Zr6CN3 (#146), point defect S_N (site 3 of 3), 1 in 9 | RPBE (remark: doubtful: it includes the strain energy of another functional's geometry) | substitution energy: 0.73 eV
(100) TaMn surface (#65), 8.0 Å film | DFT (PBE) | magnetic moment: 0.89 μB/atom
ordered Ga0.8Al0.2P (#82) | PET-OMAD-S (machine-learned potential) | shear modulus (Hill average): 44.39 GPa | Young's modulus (Hill average): 112.2 GPa | elastic constant C11: 129.0 GPa | elastic constant C12: 49.25 GPa | elastic constant C13: 59.30 GPa | elastic constant C33: 119.3 GPa
(010) Hf3ZrCN surface (#38), 3.8 Å film | r2SCAN meta-GGA | density of states within about 0.2 eV of the Fermi level: 0.903 states/eV per atom
(11-20) LaYO3 surface (#156), 3.8 Å film | DFT (PBEsol) | surface energy: 1.03 J/m2
alpha-quartz SiO2 (P3221), (0001) surface, 10.9 Å film | PBEsol+D3(BJ) | computed band gap: 3.88 eV [experiment: bulk SiO2 (quartz, P3121): band gap 9.0 eV (approximate)]
PtNiSi2 (Pmc21), (010) surface, 11.6 Å film | DFT (PBEsol) | surface energy: 2.33 J/m2
Re3S4Cl (P-1), sheet, 1 layer | DFT-LDA | ionization potential: 6.95 eV
Fe2Si (I4/mmm), (001) surface, 4.4 Å film | r2SCAN meta-GGA (remark: doubtful: it includes the strain energy of another functional's geometry) | surface energy: 2.39 J/m2
ordered Sn0.2Si0.8C (#160), point defect P_C (site 5 of 5), 1 in 15 | SevenNet-l3i5 (machine-learned potential) | substitution energy: 0.64 eV
(110) Fe2PtPd surface (#47), 8.7 Å film | EAM (force field) | surface energy: 2.00 J/m2
Ga3PAs2 (P3m1), Bi substituting for As (site 1 of 2), under +0.5% of biaxial strain in the (0001) plane ({111} on the underlying cubic axes), 5.56% Bi | PBE0@PBE (remark: doubtful: differences from other cells or methods may come from unequal k-meshes, smearings or other settings) | computed widest gap near the Fermi level: 1.889 eV | computed gap between filled and empty levels: 1.889 eV